HSE06 ΔSCF on r2SCAN+rVV10 geometries run on SiO2 (amorphous, 4.1 surface F per nm²), C atom (bonded to 2 H, C and Si) of intact adsorbed (3-aminopropyl)triethoxysilane, at a coverage of 0.69/nm² (remark: its lab check passed, but had no case like this; one small patch, and a learned potential made the glass; the surface is metastable, as it has a lower form) finished: C 1s binding energy (referenced to the vacuum level of the adsorbate-free surface, calibrated to one measured line) = 289.92 eV